Simulation summary

am-HfO<sub>2</sub> with a surface F concentration of 6.7 at./nm², surface Hf atom (bonded to 3 O and 3 F, and to S of the adsorbate; 2.7 Å below the adsorbate-free surface's top heavy atom) beside intact adsorbed H2S, surface coverage 0.84 nm⁻² by r2SCAN ΔSCF on r2SCAN+rVV10 geometries (remark: its lab check passed, but had no case like this; one small patch, and a learned potential made the glass; the surface is metastable, as it has a lower form; its calibration, in a metal, may not carry over; less sure for a transition metal in a compound) -> E<sub>B</sub>(Hf 4f7/2) (adsorbate-free surface E<sub>vac</sub> = 0, calibrated to one experimental line) 22.57 eV